DFT results

Crystal, Space group, System, Functional, Remark, Result
Li3ScBi2, P-3m1, -, r²SCAN, -, G-modulus 31 GPa; Young's modulus E 75 GPa
RhNi₃Si₈, #221, -, r²SCAN, -, enthalpy of formation -0.41 eV atom⁻¹
Bi₃SbO₇, #2, -, "HSE06 with spin-orbit coupling where it matters, at 300 K", -, conduction-band DOS effective mass from HSE06 1.58 mₑ
Ti₂PbBaO₆, #25, -, HSE, -, calculated smallest direct gap 3.94 eV; ρ_calc 6.66 g cm⁻³
Tc₂WSc, #225, -, r²SCAN, the magnetic order is undecided, maximum on-site magnetic moment 0.15 Bohr magnetons; spontaneous magnetization 0.05 T; magnitude of the spin polarization at the Fermi level 6 %; ferromagnetic stabilization energy relative to the lowest competing magnetic order 1 meV per magnetic atom
ordered Sn₀.₅Ge₀.₅O₂, #14, (011) face, r²SCAN, -, E_vac − E_VBM 7.93 eV
Ga₂Ag₄Sr, #65, -, r²SCAN+rVV10, -, ρ_calc 7.75 g cm⁻³; energy relative to competing phases 27 meV/atom; cohesive energy 3.19 eV atom⁻¹; total DOS at the Fermi energy 0.38 per eV per atom
ordered Mg₀.₅Hg₀.₅Te, #122, -, r²SCAN, -, volume 34.6 Å3/atom
Ga₃CuAs₂Te₂, #115, -, r²SCAN, -, lowest antisite pair formation energy 0.67 eV
Ru₁₁NiO₄₈, #1, -, r²SCAN+rVV10, -, enthalpy of formation -0.57 eV atom⁻¹
Pt₃Ca₅, #140, -, r²SCAN+rVV10, -, volume 23.8 Å3/atom
Cu₅Mg, #155, sulfur interstitial (Sᵢ), r²SCAN, "sensitive to the k-mesh, with the framework broken", binding energy (BE) of one additional S atom -0.65 eV
KAlSb4, Pnma, -, r²SCAN, -, volume 33.8 Å3/atom
Ta5NbC6, C2/m, (10-1) surface, r²SCAN, -, E_surf 1.69 J/m2
Ni7PtSi8, P-1, -, r²SCAN+rVV10, -, G-modulus 91 GPa; Young's modulus E 235 GPa
SnBa₂, #62, -, r²SCAN, another defect is cheaper, lowest antisite pair formation energy 3.50 eV